SnSi5C6 in P3m1 by PBE -> ΔE$_{f}$ 0.00 eV per atom
LaScSi$_{2}$O$_{7}$ in C2, no. 5 by AM05 (remark: doubtful: it includes the strain energy of another functional's geometry) -> ΔE$_{f}$ -3.15 eV per atom
Ta$_{3}$W$_{2}$C$_{3}$Si$_{2}$ in R3m, no. 160 by r2SCAN (remark: doubtful: it includes the strain energy of another functional's geometry) -> ΔE$_{f}$ -0.22 eV per atom
TaMo$_{2}$GeSi$_{5}$ in Cm, no. 8 by MACE-MPA-0 (machine-learned potential) -> ΔE$_{f}$ -0.40 eV per atom
ZnTe in P6422 by PBE+D3(BJ) -> ΔE$_{f}$ -0.27 eV per atom [measured: ZnTe (zincblende (B3), F-43m): formation enthalpy = -120 kJ/mol (298 K)]
Mg$_{3}$Zn$_{2}$Cd$_{3}$Te$_{8}$ in Pm, no. 6 by LDA -> ΔE$_{f}$ -0.54 eV per atom
barium aluminum tantalate (Ba$_{2}$AlTaO$_{6}$) in P4/mmm, no. 123 by PBE -> ΔE$_{f}$ -2.98 eV per atom
LiSc in P4mm, no. 99 by LDA (remark: doubtful: it includes the strain energy of another functional's geometry) -> ΔE$_{f}$ 0.13 eV per atom
Ta$_{3}$Nb$_{3}$C$_{2}$B$_{4}$ in P$\bar{3}$m1, no. 164 by r2SCAN -> ΔE$_{f}$ -0.69 eV per atom
Pb$_{2}$ZrNbO$_{6}$ in R3m, no. 160 by PBE (remark: doubtful: it includes the strain energy of another functional's geometry) -> ΔE$_{f}$ -2.19 eV per atom
HfV in P$\bar{6}$m2, no. 187 by PBEsol -> ΔE$_{f}$ 0.39 eV per atom
rhombohedral bismuth triiodide by PBE+D3(BJ) -> ΔE$_{f}$ -0.79 eV per atom [measured: formation enthalpy = -0.3905 eV/atom (298 K)]